Calculated properties

splitting of surface-bound Si2H6 into 2 surface-bound SiH3 fragments on molybdenum(110) with a pre-existing chlorine coverage of 5.3 atoms per nm², 1.12 nm² cell; RPBE//rev-vdW-DF2 (remark: the layer rearranges into a higher form than its reference, and a lower one may exist); reverse activation energy relative to the separately adsorbed products 1.18 eV; energy of the activated complex relative to the reactant in the gas phase -0.80 eV